Calculated properties

HSE06 hybrid DFT gives alpha-BaHfP2O8 a volumetric mass density of 4.636 g/cm^3, a mean distance to the closest neighbouring atom of 1.678 Å, a unit-cell parameter a of 8.643 Å, a unit-cell edge length b of 5.305 Å, a c-axis length of 7.910 Å and a lattice parameter β (conventional cell) of 92.77 degrees.

r2SCAN meta-GGA gives Ta6NiPt3 [Amm2, #38] a volumetric mass density of 17.39 g/cm^3, a mean distance to the closest neighbouring atom of 2.717 Å, a unit-cell parameter a of 4.666 Å, a unit-cell edge length b of 4.665 Å, a c-axis length of 15.17 Å and an average nearest-neighbor distance around Ni (CN = 9) of 2.761 Å.

r2SCAN meta-GGA predicts that chalcopyrite MgSnAs2 has a volumetric mass density of 4.396 g/cm^3, a mean distance to the closest neighbouring atom of 2.619 Å, a unit-cell parameter a of 6.092 Å, a c-axis length of 11.92 Å and an average nearest-neighbor distance around Mg (CN = 4) of 2.620 Å.

HSE06 hybrid DFT predicts that Ag2ZnSiSTe3 [Cm, #8] has a volumetric mass density of 5.435 g/cm^3, a mean distance to the closest neighbouring atom of 2.434 Å, a unit-cell parameter a of 8.232 Å, a unit-cell edge length b of 8.457 Å, a c-axis length of 7.529 Å and a lattice parameter β (conventional cell) of 122.4 degrees.